Relaxed structures from a DFT study of interstitial H near the interface of orthorhombic HfO2(100) on amorphous SiO2

They can include metastable forms and reference structures, such as a clean host or a free molecule. Learned potentials proposed many of the starting structures, and made any amorphous part.

A periodic cell (HHf50O174Si37, net moment 1 μB), relaxed in HSE06:
262
Lattice="11.2608 0 0 0.0512 11.2991 0 0 0 25.829" pbc="T T T"
O 9.642 7.966 0.012
O 11.162 10.216 0.037
O 6.71 1.072 0.153
O 2.872 6.005 0.159
O 4.937 7.637 0.217
O 9.269 1.903 0.296
O 0.338 6.76 0.324
O 7.236 8.841 0.266
O 4.865 4.141 0.428
O 2.442 10.912 0.386
Hf 2.394 1.829 0.947
Hf 9.074 4.11 0.953
Hf 1.087 4.955 0.96
Hf 3.543 9.286 1.084
Hf 11.248 8.567 1.19
Hf 4.615 5.87 1.288
Hf 6.801 10.678 1.261
Hf 10.418 0.604 1.434
Hf 5.875 2.787 1.358
Hf 8.191 7.372 1.402
O 4.217 1.599 1.789
O 10.863 3.693 1.848
O 8.751 10.703 1.754
O 6.551 6.181 1.879
O 1.851 8.422 1.894
O 0.937 1.085 2.449
O 7.667 3.316 2.422
O 2.01 3.383 2.436
O 5.31 10.048 2.402
O 8.852 5.584 2.572
O 4.15 7.87 2.639
O 9.883 7.898 2.553
O 6.457 1.008 2.725
O 3.207 5.557 2.655
O 10.99 10.184 2.67
O 0.718 6.112 2.94
O 5.29 3.99 3.035
O 7.476 8.633 2.987
O 3.013 10.677 3.022
O 9.763 1.615 3.112
Hf 4.587 0.503 3.599
Hf 0.258 2.83 3.61
Hf 7.029 5.086 3.641
Hf 2.416 7.288 3.606
Hf 9.234 9.652 3.707
Hf 7.914 1.801 4.017
Hf 3.418 4.048 4.012
Hf 10.263 6.269 4.01
Hf 5.63 8.55 3.96
Hf 1.255 10.83 3.974
O 3.487 1.956 4.469
O 10.302 4.215 4.518
O 5.804 6.495 4.477
O 1.249 8.745 4.496
O 8.063 11.048 4.532
O 0.507 1.277 5.018
O 9.529 8.066 5.043
O 5.044 10.311 5.017
O 7.27 3.549 5.052
O 2.74 5.796 5.106
O 1.671 3.526 5.211
O 8.437 5.792 5.192
O 3.922 8.043 5.231
O 10.669 10.332 5.242
O 6.154 1.289 5.313
O 4.648 4.239 5.719
O 0.174 6.505 5.715
O 6.914 8.786 5.684
O 2.45 11.04 5.713
O 9.123 2.014 5.75
Hf 0.073 8.588 6.242
Hf 2.295 1.784 6.268
Hf 9.065 4.062 6.278
Hf 4.551 6.316 6.264
Hf 6.816 10.845 6.266
Hf 10.314 0.621 6.596
Hf 1.356 5.106 6.644
Hf 8.078 7.381 6.576
Hf 3.622 9.626 6.598
Hf 5.825 2.862 6.659
O 6.397 6.176 7.089
O 1.91 8.504 7.119
O 4.107 1.729 7.203
O 10.895 3.955 7.157
O 8.629 10.77 7.165
O 0.82 1.127 7.579
O 9.87 7.92 7.621
O 5.365 10.202 7.641
O 7.604 3.424 7.703
O 3.142 5.634 7.672
O 8.749 5.655 7.81
O 4.271 7.939 7.831
O 10.992 10.162 7.787
O 1.98 3.369 7.907
O 6.494 1.155 7.956
O 0.767 6.224 8.334
O 7.511 8.44 8.325
O 9.732 1.749 8.4
O 5.239 3.943 8.417
O 3.056 10.77 8.359
Hf 9.205 9.657 8.836
Hf 0.178 2.869 8.919
Hf 6.918 5.207 8.886
Hf 2.504 7.391 8.853
Hf 4.719 0.61 8.956
Hf 1.208 10.78 9.129
Hf 10.174 6.384 9.164
H 6.988 10.504 9.239
Hf 7.901 1.942 9.322
Hf 3.414 4.007 9.327
Hf 5.685 8.704 9.289
O 1.204 8.722 9.626
O 5.691 6.59 9.67
O 10.275 4.324 9.812
O 3.519 1.939 9.975
O 8.315 11.242 9.952
O 0.607 1.219 10.086
O 2.725 5.798 10.227
O 9.56 8.124 10.213
O 10.662 10.325 10.321
O 7.266 3.7 10.386
O 8.385 5.942 10.373
O 4.985 10.422 10.352
O 3.862 8.145 10.482
O 6.175 1.42 10.595
O 1.597 3.519 10.596
O 4.637 4.284 11.03
O 11.274 6.54 10.992
O 6.955 8.927 10.969
O 9.107 2.205 11.129
O 2.209 10.816 11.087
Hf 4.45 6.378 11.403
Hf 0.142 8.632 11.411
Hf 2.149 1.544 11.484
Hf 9.005 4.257 11.473
Hf 9.944 0.406 11.639
Hf 6.68 10.921 11.688
Hf 1.237 5.247 11.823
Hf 8.209 7.527 11.817
Hf 5.886 3.036 12.08
O 6.368 6.329 12.131
Hf 3.371 9.5 12.227
O 1.843 8.233 12.252
O 10.813 3.983 12.492
O 0.275 1.481 12.587
O 8.422 11.066 12.56
O 3.014 5.788 12.793
O 3.457 0.971 12.915
O 9.875 8.154 12.853
O 10.947 10.291 12.894
O 8.759 5.784 12.959
O 6.056 1.263 13.106
O 4.614 7.721 13.107
O 5.184 10.346 13.101
O 1.889 3.271 13.234
O 7.447 3.789 13.193
Si 0.276 2.868 13.391
Si 6.086 7.201 13.536
O 7.281 8.233 13.522
O 4.523 3.399 13.552
O 0.811 5.846 13.737
Si 4.762 0.506 13.767
Si 10.319 9.254 13.984
Si 7.791 5.137 14.114
O 2.74 9.857 14.114
Si 2.289 6.119 14.278
Si 3.154 3.506 14.353
O 6.455 5.984 14.586
O 10.99 2.68 14.848
O 0.339 8.713 14.785
O 2.89 4.884 15.14
O 2.567 7.435 15.141
Si 1.916 8.924 15.117
O 9.195 9.588 15.099
O 4.737 0.685 15.389
O 2.832 2.349 15.444
O 8.674 4.975 15.453
O 0.372 0.299 15.955
Si 11.014 1.762 16.175
Si 4.07 1.838 16.343
O 9.493 7.341 16.412
O 5.01 3.167 16.506
O 9.462 1.566 16.575
Si 9.206 8.93 16.594
O 1.839 9.53 16.639
Si 9.38 5.76 16.691
O 10.772 5.005 17.03
Si 0.599 10.45 17.11
O 0.536 2.622 17.295
O 7.448 3.082 17.268
O 7.787 9.142 17.401
O 10.457 9.643 17.358
Si 5.995 3.596 17.711
Si 8.64 2.174 17.82
O 3.647 1.405 17.851
Si 11.033 3.802 18.096
O 6.059 5.168 18.117
O 8.594 5.566 18.073
O 0.934 11.264 18.472
O 8 0.965 18.661
O 9.675 3.097 18.666
Si 7.067 8.906 18.863
O 5.524 2.768 19.012
Si 7.305 5.807 18.974
O 5.453 9.049 19.149
Si 4.227 1.86 19.312
O 0.652 4.306 19.323
O 7.295 7.375 19.27
O 1.255 6.876 19.663
Si 8.422 0.089 19.944
O 7.782 9.937 19.883
Si 0.337 10.918 19.932
O 10.051 11.26 19.989
O 4.696 0.552 20.107
O 0.53 9.34 20.064
O 3.272 2.664 20.363
O 7.438 5.059 20.391
Si 1.148 5.416 20.351
O 3.069 8.697 20.371
Si 1.535 8.207 20.545
Si 4.674 8.774 20.568
O 2.619 5.093 20.897
O 0.987 0.44 21.115
O 5.064 4.347 21.201
O 7.998 0.89 21.255
O 5.182 7.431 21.321
Si 3.55 3.9 21.408
O 0.176 5.5 21.648
Si 4.677 0.182 21.685
Si 6.567 4.616 21.672
O 5.042 9.911 21.664
O 1.068 7.914 22.072
O 7.218 3.262 22.239
O 3.257 0.447 22.346
Si 7.236 1.668 22.406
Si 1.684 0.658 22.538
O 5.747 1.061 22.513
O 6.488 5.77 22.808
Si 0.449 6.601 22.81
Si 5.455 7.02 22.865
O 3.346 3.664 23.003
O 1.375 2.128 23.14
O 4.079 6.688 23.627
O 1.236 10.877 23.649
O 10.352 6.748 23.665
O 6.162 8.217 23.722
O 8.077 1.407 23.768
O 1.61 6.204 23.842
Si 2.497 2.841 24.113
Si 2.818 6.945 24.642
O 3.302 1.734 24.945
O 2.651 8.469 25.148
Si 5.865 8.672 25.225
Si 1.143 11.059 25.233
Si 7.899 1.918 25.261
Si 10.144 6.423 25.254
O 1.865 3.565 25.48
O 10.634 4.779 25.513
O 7.409 3.413 25.622
O 5.196 10.093 25.619
O 0.58 1.223 25.757
O 8.599 5.88 25.804

A periodic cell (HHf50O174Si37, charge -1), relaxed in HSE06:
262
Lattice="11.2608 0 0 0.0512 11.2991 0 0 0 25.829" pbc="T T T"
O 9.642 7.953 0.014
O 11.159 10.199 0.029
O 6.704 1.061 0.154
O 2.875 5.992 0.157
O 4.937 7.619 0.221
O 9.265 1.888 0.292
O 0.344 6.751 0.321
O 7.234 8.831 0.275
O 4.863 4.131 0.424
O 2.438 10.902 0.388
Hf 2.388 1.817 0.956
Hf 9.071 4.099 0.962
Hf 1.09 4.947 0.984
Hf 3.542 9.285 1.111
Hf 11.247 8.556 1.195
Hf 4.614 5.855 1.303
Hf 6.795 10.672 1.271
Hf 10.411 0.592 1.439
Hf 5.866 2.777 1.365
Hf 8.19 7.357 1.409
O 4.212 1.584 1.785
O 10.862 3.671 1.846
O 8.742 10.694 1.758
O 6.555 6.16 1.872
O 1.85 8.407 1.895
O 0.933 1.07 2.445
O 7.66 3.297 2.421
O 2.005 3.367 2.433
O 5.304 10.029 2.4
O 8.855 5.567 2.565
O 4.149 7.856 2.645
O 9.882 7.884 2.553
O 6.443 0.993 2.732
O 3.188 5.547 2.651
O 10.985 10.171 2.657
O 0.713 6.096 2.935
O 5.279 3.99 3.023
O 7.473 8.611 2.996
O 3.006 10.658 3.013
O 9.753 1.592 3.113
Hf 4.58 0.484 3.615
Hf 0.25 2.809 3.621
Hf 7.032 5.064 3.643
Hf 2.414 7.286 3.625
Hf 9.231 9.642 3.715
Hf 7.905 1.768 4.041
Hf 3.408 4.036 4.015
Hf 10.268 6.251 4.019
Hf 5.635 8.537 3.977
Hf 1.241 10.816 3.98
O 3.478 1.946 4.458
O 10.296 4.187 4.511
O 5.807 6.481 4.465
O 1.247 8.745 4.504
O 8.036 11.014 4.548
O 0.499 1.262 5.02
O 7.259 3.524 5.048
O 9.525 8.048 5.035
O 5.041 10.29 5.006
O 2.734 5.783 5.105
O 1.663 3.518 5.206
O 8.444 5.752 5.173
O 3.914 8.023 5.217
O 10.644 10.327 5.215
O 6.149 1.267 5.337
O 4.63 4.216 5.712
O 0.161 6.486 5.715
O 6.899 8.76 5.735
O 2.443 11.045 5.701
O 9.106 1.971 5.759
Hf 2.278 1.785 6.274
Hf 9.065 4.022 6.289
Hf 4.548 6.296 6.264
Hf 11.292 8.605 6.282
Hf 6.809 10.829 6.323
Hf 10.306 0.574 6.643
Hf 8.094 7.319 6.553
Hf 3.574 9.606 6.575
Hf 5.816 2.856 6.674
Hf 1.351 5.106 6.652
O 6.393 6.067 7.033
O 10.904 3.939 7.143
O 1.907 8.448 7.101
O 4.092 1.729 7.192
O 8.64 10.708 7.197
O 0.805 1.154 7.586
O 9.836 7.921 7.62
O 5.271 10.202 7.588
O 7.591 3.41 7.705
O 3.146 5.625 7.676
O 11.057 10.156 7.726
O 8.781 5.605 7.783
O 4.283 7.923 7.809
O 1.98 3.375 7.912
O 6.476 1.136 7.983
O 0.772 6.224 8.333
O 9.715 1.768 8.403
O 5.234 3.929 8.43
O 7.484 8.075 8.37
O 3.013 10.762 8.358
Hf 2.513 7.397 8.846
H 7.015 10.165 8.836
Hf 4.678 0.598 8.945
Hf 0.169 2.874 8.921
Hf 6.923 5.236 8.872
Hf 8.804 9.624 8.992
Hf 10.171 6.407 9.14
Hf 1.145 10.775 9.119
Hf 5.712 8.722 9.223
Hf 3.414 4.016 9.33
Hf 7.886 1.965 9.354
O 1.227 8.725 9.63
O 5.644 6.562 9.66
O 10.279 4.34 9.806
O 3.504 1.945 9.962
O 8.304 0.067 10.095
O 0.589 1.226 10.091
O 2.725 5.818 10.233
O 9.596 8.11 10.222
O 10.633 10.32 10.32
O 5.09 10.436 10.311
O 7.262 3.739 10.392
O 8.389 5.961 10.359
O 3.891 8.181 10.477
O 6.158 1.474 10.622
O 1.597 3.533 10.602
O 7.174 9.017 10.837
O 4.618 4.295 11.049
O 11.282 6.546 10.986
O 2.232 10.832 11.094
O 9.114 2.265 11.156
Hf 4.451 6.399 11.391
Hf 0.137 8.655 11.388
Hf 2.143 1.55 11.477
Hf 9.02 4.287 11.464
Hf 9.92 0.424 11.623
Hf 6.736 10.986 11.67
Hf 1.243 5.268 11.824
Hf 8.249 7.542 11.801
Hf 5.884 3.068 12.088
O 6.382 6.393 12.106
Hf 3.366 9.507 12.221
O 1.842 8.25 12.258
O 10.82 4.016 12.502
O 0.282 1.505 12.585
O 8.434 11.118 12.638
O 3.022 5.813 12.802
O 3.465 1.036 12.92
O 9.894 8.169 12.862
O 10.957 10.314 12.887
O 8.774 5.816 12.966
O 6.074 1.301 13.124
O 4.615 7.756 13.101
O 5.18 10.388 13.058
O 1.891 3.306 13.246
O 7.435 3.837 13.206
Si 0.282 2.889 13.384
Si 6.099 7.267 13.505
O 7.272 8.322 13.454
O 4.537 3.442 13.583
Si 4.769 0.536 13.747
O 0.814 5.881 13.743
Si 10.332 9.284 13.976
Si 7.795 5.181 14.109
O 2.752 9.886 14.12
Si 2.292 6.148 14.279
Si 3.155 3.538 14.358
O 6.482 6.069 14.573
O 10.995 2.7 14.846
O 0.345 8.754 14.802
O 2.573 7.463 15.146
Si 1.926 8.952 15.116
O 9.202 9.595 15.1
O 2.885 4.913 15.153
O 4.736 0.699 15.379
O 2.835 2.381 15.454
O 8.662 5.002 15.461
O 0.38 0.314 15.955
Si 11.023 1.779 16.165
Si 4.076 1.852 16.332
O 9.505 7.354 16.43
O 5.024 3.175 16.513
O 9.473 1.579 16.577
Si 9.218 8.944 16.592
O 1.853 9.551 16.647
Si 9.382 5.772 16.695
O 10.773 5.012 17.032
Si 0.606 10.466 17.107
O 0.544 2.632 17.294
O 7.461 3.092 17.283
O 7.796 9.151 17.404
O 10.462 9.662 17.364
Si 6.005 3.6 17.718
O 3.656 1.416 17.844
Si 8.655 2.181 17.824
Si 11.041 3.81 18.094
O 6.067 5.173 18.127
O 8.604 5.573 18.083
O 0.934 11.281 18.475
O 8.016 0.969 18.663
O 9.689 3.101 18.675
Si 7.073 8.911 18.862
O 5.533 2.77 19.019
Si 7.313 5.812 18.98
O 5.457 9.047 19.151
Si 4.232 1.864 19.307
O 0.664 4.314 19.321
O 7.304 7.381 19.274
O 1.271 6.88 19.667
Si 8.427 0.092 19.948
O 7.779 9.943 19.886
Si 0.343 10.923 19.932
O 10.054 11.25 20.001
O 4.693 0.55 20.1
O 0.547 9.345 20.056
O 3.28 2.666 20.363
O 7.443 5.066 20.399
Si 1.158 5.418 20.354
O 3.079 8.698 20.385
Si 1.543 8.21 20.551
Si 4.685 8.775 20.574
O 2.628 5.091 20.902
O 0.986 0.444 21.119
O 5.07 4.346 21.21
O 8 0.895 21.256
O 5.194 7.435 21.328
Si 3.556 3.897 21.416
O 0.183 5.503 21.646
Si 4.677 0.186 21.68
Si 6.574 4.619 21.68
O 5.057 9.918 21.663
O 1.059 7.919 22.072
O 7.23 3.266 22.24
O 3.256 0.441 22.339
Si 7.238 1.672 22.409
Si 1.685 0.657 22.544
O 5.743 1.076 22.501
O 6.495 5.773 22.814
Si 0.452 6.601 22.815
Si 5.458 7.021 22.875
O 3.348 3.657 23.008
O 1.377 2.129 23.138
O 4.081 6.683 23.626
O 1.239 10.873 23.649
O 10.355 6.737 23.668
O 6.162 8.218 23.731
O 8.069 1.4 23.77
O 1.621 6.205 23.835
Si 2.495 2.836 24.124
Si 2.824 6.942 24.652
O 3.296 1.72 24.943
O 2.656 8.464 25.151
Si 5.861 8.662 25.24
Si 1.14 11.048 25.238
Si 7.894 1.909 25.267
Si 10.146 6.41 25.261
O 1.865 3.558 25.486
O 10.636 4.769 25.521
O 7.407 3.405 25.621
O 5.191 10.083 25.625
O 0.575 1.211 25.754
O 8.599 5.867 25.801

A periodic cell (HHf50O174Si37, charge -1), relaxed in HSE06:
262
Lattice="11.2608 0 0 0.0512 11.2991 0 0 0 25.829" pbc="T T T"
O 9.645 7.967 0.014
O 11.166 10.21 0.033
O 6.709 1.073 0.146
O 2.878 6.004 0.158
O 4.941 7.63 0.217
O 9.271 1.906 0.289
O 0.346 6.767 0.321
O 7.239 8.843 0.259
O 4.872 4.15 0.413
O 2.444 10.914 0.383
Hf 2.388 1.831 0.953
Hf 9.074 4.115 0.959
Hf 1.093 4.963 0.98
Hf 3.545 9.293 1.097
Hf 11.247 8.569 1.2
Hf 4.616 5.867 1.302
Hf 6.801 10.68 1.263
Hf 10.415 0.607 1.435
Hf 5.871 2.794 1.355
Hf 8.188 7.376 1.405
O 8.75 10.709 1.746
O 4.213 1.609 1.785
O 10.864 3.695 1.846
O 6.553 6.188 1.877
O 1.852 8.426 1.889
O 0.935 1.087 2.442
O 7.66 3.319 2.415
O 2.005 3.381 2.435
O 5.301 10.047 2.392
O 3.182 5.555 2.643
O 8.849 5.588 2.571
O 4.146 7.865 2.637
O 9.875 7.904 2.557
O 6.452 1.008 2.714
O 10.984 10.19 2.667
O 0.706 6.12 2.934
O 5.28 4.015 3.015
O 7.469 8.648 2.975
O 3.01 10.682 3.013
O 9.757 1.619 3.103
Hf 4.59 0.506 3.606
Hf 0.253 2.834 3.619
Hf 2.412 7.292 3.615
Hf 7.028 5.093 3.651
Hf 9.229 9.659 3.715
Hf 7.908 1.805 4.02
Hf 3.414 4.053 4.02
Hf 10.254 6.276 4.021
Hf 5.627 8.553 3.965
Hf 1.252 10.835 3.976
O 3.492 1.961 4.469
O 10.298 4.223 4.511
O 5.8 6.498 4.471
O 1.242 8.753 4.49
O 8.056 11.054 4.531
O 0.503 1.281 5.008
O 7.264 3.551 5.042
O 9.518 8.076 5.047
O 5.035 10.309 5.004
O 2.735 5.796 5.096
O 1.671 3.525 5.21
O 8.432 5.803 5.198
O 3.913 8.039 5.222
O 10.666 10.338 5.236
O 6.139 1.289 5.295
O 9.122 2.023 5.733
O 4.645 4.237 5.715
O 0.172 6.515 5.707
O 6.908 8.792 5.674
O 2.447 11.047 5.704
Hf 2.311 1.784 6.286
Hf 9.054 4.069 6.287
Hf 4.546 6.321 6.276
Hf 0.057 8.595 6.252
Hf 6.803 10.855 6.282
Hf 10.312 0.632 6.595
Hf 1.349 5.11 6.644
Hf 8.063 7.403 6.603
Hf 3.593 9.62 6.597
Hf 5.811 2.847 6.678
O 10.89 3.966 7.141
O 6.396 6.19 7.089
O 1.895 8.487 7.106
O 4.11 1.716 7.236
O 8.625 10.789 7.163
O 0.821 1.127 7.561
O 9.86 7.926 7.627
O 5.318 10.196 7.608
O 7.596 3.431 7.692
O 3.132 5.635 7.653
O 8.741 5.667 7.819
O 4.266 7.933 7.823
O 10.976 10.172 7.783
O 6.515 1.149 7.917
O 1.977 3.37 7.899
O 0.755 6.212 8.329
O 7.486 8.518 8.321
O 9.735 1.787 8.365
O 5.234 3.956 8.409
O 3.041 10.733 8.365
Hf 0.178 2.877 8.914
Hf 6.912 5.21 8.893
Hf 2.504 7.372 8.852
Hf 9.186 9.693 8.859
Hf 4.78 0.512 9.012
Hf 1.196 10.77 9.132
Hf 10.169 6.403 9.173
Hf 7.912 1.927 9.315
Hf 3.418 3.952 9.34
Hf 5.65 8.763 9.317
H 6.483 10.592 9.442
O 1.191 8.696 9.607
O 5.71 6.601 9.669
O 10.281 4.334 9.812
O 8.396 0.002 9.98
O 3.52 1.906 9.984
O 0.599 1.228 10.052
O 2.726 5.765 10.212
O 9.537 8.137 10.219
O 10.685 10.306 10.326
O 7.266 3.698 10.379
O 8.388 5.943 10.378
O 6.158 1.424 10.543
O 3.842 8.102 10.456
O 1.593 3.504 10.595
O 4.682 10.404 10.563
O 4.64 4.271 11.021
O 11.277 6.547 10.989
O 6.906 8.886 10.984
O 9.098 2.223 11.139
O 2.083 10.792 11.114
Hf 4.456 6.367 11.386
Hf 0.171 8.644 11.418
Hf 2.134 1.506 11.476
Hf 9.008 4.255 11.469
Hf 9.881 0.382 11.62
Hf 6.661 10.889 11.56
Hf 1.235 5.241 11.805
Hf 8.211 7.52 11.827
Hf 5.892 3.029 12.068
O 6.372 6.293 12.134
O 1.867 8.238 12.243
Hf 3.407 9.54 12.182
O 10.814 3.987 12.492
O 8.37 11.022 12.541
O 0.252 1.476 12.565
O 3.015 5.771 12.777
O 3.46 0.904 12.892
O 9.89 8.138 12.857
O 10.92 10.3 12.897
O 6.049 1.259 13.046
O 8.761 5.775 12.965
O 4.62 7.699 13.091
O 5.235 10.313 13.118
O 1.886 3.251 13.228
O 7.451 3.775 13.199
Si 0.271 2.853 13.371
O 4.519 3.382 13.539
Si 6.083 7.173 13.532
O 7.294 8.186 13.543
Si 4.79 0.473 13.735
O 0.814 5.848 13.724
Si 10.319 9.25 13.978
Si 7.787 5.126 14.11
O 2.764 9.869 14.108
Si 3.149 3.501 14.336
Si 2.294 6.12 14.256
O 6.443 5.955 14.591
O 10.998 2.673 14.839
O 0.348 8.729 14.784
O 2.888 4.88 15.124
O 2.571 7.433 15.125
Si 1.935 8.931 15.089
O 9.197 9.578 15.102
O 4.768 0.696 15.361
O 2.841 2.348 15.439
O 8.671 4.971 15.455
O 0.381 0.294 15.954
Si 11.024 1.758 16.163
Si 4.091 1.835 16.316
O 9.504 7.334 16.421
O 5.024 3.169 16.498
O 9.472 1.561 16.573
Si 9.219 8.924 16.591
O 1.855 9.522 16.628
Si 9.384 5.752 16.687
O 10.775 4.996 17.028
Si 0.615 10.439 17.097
O 0.542 2.615 17.292
O 7.46 3.081 17.269
O 7.802 9.137 17.407
O 10.469 9.638 17.359
Si 6.005 3.596 17.702
O 3.672 1.4 17.83
Si 8.65 2.167 17.815
Si 11.038 3.794 18.091
O 6.069 5.167 18.115
O 8.606 5.561 18.076
O 0.951 11.25 18.467
O 8.005 0.961 18.659
O 9.684 3.087 18.668
Si 7.078 8.902 18.863
O 5.534 2.769 19.007
Si 7.315 5.803 18.972
O 5.462 9.043 19.149
Si 4.237 1.858 19.294
O 0.653 4.302 19.323
O 7.304 7.371 19.275
O 1.258 6.872 19.663
Si 8.43 0.086 19.941
O 7.787 9.934 19.887
Si 0.346 10.914 19.924
O 10.059 11.256 19.98
O 4.701 0.55 20.096
O 0.534 9.336 20.067
O 3.281 2.661 20.348
O 7.443 5.055 20.39
Si 1.15 5.41 20.351
O 3.075 8.69 20.367
Si 1.54 8.202 20.545
Si 4.68 8.77 20.566
O 2.623 5.085 20.89
O 0.989 0.438 21.111
O 5.067 4.343 21.2
O 8.01 0.889 21.253
O 5.188 7.43 21.322
Si 3.553 3.891 21.402
O 0.183 5.497 21.65
Si 4.678 0.184 21.675
Si 6.57 4.613 21.671
O 5.042 9.912 21.659
O 1.073 7.91 22.07
O 7.223 3.259 22.234
O 3.258 0.452 22.334
Si 7.243 1.665 22.403
Si 1.685 0.66 22.537
O 5.752 1.06 22.5
O 6.493 5.769 22.804
Si 0.455 6.599 22.815
Si 5.458 7.018 22.868
O 3.344 3.656 22.995
O 1.373 2.13 23.134
O 4.082 6.681 23.623
O 1.242 10.877 23.647
O 10.359 6.748 23.667
O 6.162 8.217 23.722
O 8.078 1.406 23.766
O 1.621 6.203 23.839
Si 2.492 2.842 24.117
Si 2.826 6.946 24.647
O 3.296 1.731 24.941
O 2.662 8.472 25.142
Si 5.863 8.669 25.228
Si 1.144 11.058 25.234
Si 7.9 1.92 25.261
Si 10.149 6.425 25.26
O 1.865 3.568 25.481
O 10.638 4.785 25.518
O 7.412 3.417 25.614
O 5.194 10.092 25.615
O 0.578 1.221 25.75
O 8.601 5.883 25.802
